DFT results

## α-quartz SiO2(10-10) with 7.6 vicinal silanols per nm², etch step (*O)3Si(OH) + HCl(g) → (*O)2SiCl(OH) + *OH (HCl breaking the Si-O back bond), 1.31 nm² cell
r2SCAN+rVV10 results
remark: charges from the smooth valence density
Bader charge of the reacting O atom at the transition state: -1.51 e
Bader charge of the reacting Si atom at the transition state: 3.17 e
Bader charge of the reacting Cl atom at the transition state: -0.73 e
Bader charge of the reacting H atom at the transition state: 0.68 e